{"formula": "Hg2MgZn3S6", "sg": "Cm", "case": "+2.25% shear strain between [001] and [010]", "xc": "B3LYP", "computed smallest direct gap [eV]": 2.130}
{"formula": "KNa3C4N4", "sg": "Pm", "xc": "r²SCAN+D4", "mean electronic relative permittivity": 1.635, "long-wavelength refractive index (mean over directions)": 1.279}
{"formula": "NiRh4Al5", "sg": "P4/m", "xc": "WC", "density of states within about 0.2 eV of the Fermi level [states/eV per atom]": 0.415}
{"formula": "BaMgSb", "sg": "I4/mmm", "xc": "r²SCAN", "volume [Å³/atom]": 33.0}
{"formula": "PbTe3", "sg": "P4/mmm", "case": "on the lattice of SnTe3", "xc": "HSE06", "remark": "doubtful: the k-mesh, or the interpolation on it, may be too coarse", "density of states within about 0.2 eV of the Fermi level [states/eV per atom]": 0.319, "mean Fermi velocity [10⁵ m/s]": 14.19}
{"formula": "RbFeSe2", "sg": "C2/c", "case": "+1.6% biaxial strain in the (010) plane", "xc": "PBEsol", "net magnetic moment [μB/atom]": 0.00}
{"formula": "Ga5PAs2Sb2", "sg": "R3m", "xc": "HSE06", "computed smallest direct gap [eV]": 0.200}
{"formula": "LiThNTe", "sg": "R-3m", "xc": "r²SCAN+D4", "lowest optical phonon at the zone centre (negative if imaginary) [cm⁻¹]": 68.51, "mean electronic relative permittivity": 6.872, "long-wavelength refractive index (mean over directions)": 2.622}
{"formula": "Fe3Ni3Ga2", "sg": "Fmmm", "xc": "PET-OMat-S (machine-learned potential)", "remark": "doubtful: it relaxed to a cell whose proportions differ from the given one's by over 8%", "transverse speed of sound in a polycrystal [km/s]": 2.527, "elastic Debye temperature [K]": 369.8}
{"formula": "Sn5Ge2Si3", "sg": "R3m", "case": "at 3 GPa", "xc": "AM05", "density of states within about 0.2 eV of the Fermi level [states/eV per atom]": 0.189}
{"formula": "RbTaAs2", "sg": "I-42d", "xc": "r²SCAN", "hole mass (harmonic mean over directions) [m_e]": 0.358}
{"formula": "Rb3ScAl2Sb3H3", "sg": "R3", "xc": "r²SCAN", "highest zone-centre vibration of the computed cell [cm⁻¹]": 1620, "energy of mixing from RbScSbH and RbAlSbH in the P3m1 structure [meV/atom]": 17.25}